We ran r2SCAN meta-GGA on Ti2SiWC4 in P3m1 and found that its volume is 12.3 Å^3/atom.
When PbSnS₂ in Amm2 (+1% biaxial strain in the (001) plane) is calculated with r²SCAN+rVV10, the maximum distance from S to its first-shell neighbors is 2.949 Å and the relative change in the (001) interplanar spacing is -0.441 %.
We ran DFT (PBEsol) on Ta₂MoO₈ in Cmm2 and found that its volume is 13.8 Å^3/atom.
When CoFe7 in Fm-3m is calculated with PET-OMat-S (machine-learned potential), the GH is 79.10 GPa, the modulus of elasticity (Hill average) is 166.7 GPa, the c11 is 94.40 GPa, the c12 is 46.13 GPa, the c44 is 165.1 GPa and the isotropic Poisson ratio (VRH) is 0.053.